Computed values

gas-phase dissociative electron attachment e⁻ + WCl5(NCMe) → WCl4(NCMe) + Cl⁻, NCMe: acetonitrile by PBE0-D3(BJ)//ωB97X-D3(BJ) (remark: not checked against measurements) → 0 K thermochemical threshold energy -0.93 eV
the aqueous reaction H2O2 + SiH2(SiH3)2 → H2O + SiH(OH)(SiH3)2, undissociated molecules at 1 mol/L in pure water, no explicit solvent by PBE0-D3(BJ)/SMD//B3LYP-D4 (remark: checked against only a few measurements) → change in Gibbs energy on reaction at 25 °C -393.0 kJ mol⁻¹
adlayer of Me-amd on Ni-terminated δ-Ni2Si(100) (axes b < a < c), 1.57 nm² cell, Me-amd: N,N'-dimethylacetamidinate by rev-vdW-DF2 (remark: not checked against measurements; the surface itself rearranges; a forced packing, past saturation) → mean formation energy per adsorbate at 4.5 per nm², referenced to CH4(g), NH3(g) and H2(g) 3.99 eV, mean formation energy per adsorbate at 5.1 per nm², referenced to CH4(g), NH3(g) and H2(g) 4.70 eV
dangling bond on an Al atom bonded to three N, near Si3N4/polar-Al0.25Ga0.75N interfaces, 0.7 Å into the Al0.25Ga0.75N from interface 1, the metal face, (0001), of Al0.25Ga0.75N against Si3N4, total charge 0, reaction: Al-H + H′2 → Al-H′ + HH′ by HISS (remark: one path at one site in one model; more than one step, with one saddle converged; not checked against measurements) → E(TS) w.r.t. isolated passivated site (q = 0) + gas-phase H2 1.73 eV